Simulation summary

Compound & Symmetry & Theory & Result \\
\hline
Sr2Ag2F7 & C2/m & DFT-r2SCAN & 4d orbital population per Ag atom (occupied states) 9.6; centre of gravity of the occupied Ag 4d states with respect to the top of the valence band -1.69 eV; 2p orbital population per F atom (occupied states) 5.7; centre of gravity of the occupied F 2p states with respect to the top of the valence band -3.20 eV \\
CsEuMnO$_{3}$ & Cmcm, no. 63 & r²SCAN+U & 5p orbital population per Cs atom (occupied states) 5.9; centre of gravity of the occupied Cs 5p states with respect to the top of the valence band -9.12 eV; 5d orbital population per Eu atom (occupied states) 1.2; centre of gravity of the occupied Eu 5d states with respect to the top of the valence band -3.63 eV; 4f orbital population per Eu atom (occupied states) 6.4; centre of gravity of the occupied Eu 4f states with respect to the top of the valence band -1.04 eV \\